compound; symmetry; system; functional; result
As2CuU; P4/nmm; under biaxial strain of +1.5% in the (001) plane, other dimensions fixed; DFT (PBEsol); "nearest-neighbor distance averaged over all atoms 2.696 angstrom; shortest center-to-vertex distance in the As coordination polyhedron 2.519 angstrom; first-shell As bond distance (max.) 2.964 angstrom"
N2PbTi4; Cmcm; at the lattice parameters of Ti4GeN2; DFT (r2SCAN); "nearest-neighbor distance averaged over all atoms 2.152 angstrom; ⟨dNN⟩ (Pb site, 6-fold coordination) 2.682 angstrom"